monoclinic Li$_{2}$ZrS$_{3}$ (space group No. 12) | r2SCAN+D4 | bulk modulus: 52 GPa
monoclinic Rb$_{5}$Sb$_{2}$As$_{2}$ (space group No. 12) | G0W0 from r2SCAN | lifetime of electrons at 2 eV by G0W0: 3.12 fs | inelastic mean free path of electrons at 2 eV by G0W0: 1.0 nm | inelastic mean free path of electrons at 5 eV by G0W0: 0.5 nm | lifetime of holes at 2 eV by G0W0: 1.2 fs | inelastic mean free path of holes at 2 eV by G0W0: 0.2 nm
CaZn5 (space group P6/mmm), (21-30) surface | r2SCAN | work function: 3.44 eV
monoclinic Cs$_{2}$Cd$_{2}$S$_{3}$ (110) surface (space group No. 12) | r2SCAN+rVV10 | surface energy: 0.39 J/m²
orthorhombic LuInO$_{3}$ (space group No. 73), temperature: 300 | Boltzmann equation in r2SCAN | mean lattice thermal conductivity in r2SCAN at 300 K: 10.35 W/(m K) | lattice thermal conductivity in its worst direction at 300 K by the Boltzmann equation in r2SCAN: 9.72 W/(m K) | ratio of the best direction's lattice thermal conductivity to the worst's at 300 K by the Boltzmann equation in r2SCAN: 1.13 | mean width of the phonons, as a share of their frequency, at 300 K by the Boltzmann equation in r2SCAN: 1.75 % | share of the lattice thermal conductivity that is tunnelling between modes at 300 K by the Boltzmann equation in r2SCAN: 6.26 %
aurostibite (AuSb$_{2}$) | isotropic Eliashberg theory in PBEsol, with spin-orbit coupling | superconducting temperature by isotropic Eliashberg theory, with spin-orbit coupling: 0.3 K
tetragonal NaAg$_{4}$Ga$_{2}$ (110) surface (space group No. 139) | r2SCAN | surface energy: 0.70 J/m²
orthorhombic Al$_{2}$Mo$_{3}$O$_{12}$ | HSE06 (remark: without LO-TO splitting) | top optical phonon: 1067 cm⁻¹